{"compound": "O vacancy near the interface of HfO2/SiO2 on Si(001) (model 2)", "system": "0.1 Å into the amorphous SiO2 from interface 3, the second interface of SiO2 with HfO2, at a site bonded to 1 Hf + 1 Si", "method": "TASK", "remark": "one site in one model; shallow levels aren't counted; a nearby site is lower; a lower state of another sort isn't counted; includes a wider rearrangement of the stack", "stable charge with the Fermi level at the VBM of Si [e]": 2, "stable charge with the Fermi level at the CBM of Si [e]": 0.00}